Calculated properties

## Sr2VN3 (space group C2/c), Ni on V's site
hybrid DFT (HSE06) results
(+2/+1) CTL above the VBM: 0.72 eV
(+2/+1) CTL below the CBM: 1.81 eV
(+1/-2) CTL above the VBM: 1.47 eV
(+1/-2) CTL below the CBM: 1.06 eV
(-2/-3) CTL above the VBM: 2.34 eV
(-2/-3) CTL below the CBM: 0.19 eV

## CdBe2Se3 (space group Fdd2), Se vacancy, site 16b at 0.0 0.26 0.14
r2SCAN with HSE06 band edges results
remark: further charges may be stable
(+2/0) CTL above the VBM: 1.31 eV
(+2/0) CTL below the CBM: 2.03 eV
acceptor ionization energy (0/-1): 2.73 eV
(0/-1) CTL below the CBM: 0.61 eV
(-1/-2) CTL above the VBM: 3.18 eV
(-1/-2) CTL below the CBM: 0.16 eV